Calculated properties

Task: estimate the transition-state theory on rev-vdW-DF2//r2SCAN+rVV10 (no better than guessing on published processes) result for the initial uptake of MoO2Cl2 after the inhibitor (dimethylamino)trimethylsilane (100 Pa; a full layer wherever it stays) on bare Mo(110) versus 4H-SiC(0001), with one OH on each top Si atom (precursor partial pressure 10 Pa) (remark: this method missed its lab check on sticking probabilities; first steps on ideal surfaces, not a film's selectivity; this approach missed its lab check on selectivity; uptake on Mo(110) may be too high; uptake on hydroxylated SiC is rough).
Answer: log10 of the uptake rate on Mo(110) over that on hydroxylated SiC at 250 °C 9.8, log10 of the uptake rate on Mo(110) over that on hydroxylated SiC at 400 °C 9.0 and log10 of the uptake rate on Mo(110) over that on hydroxylated SiC at 550 °C 8.4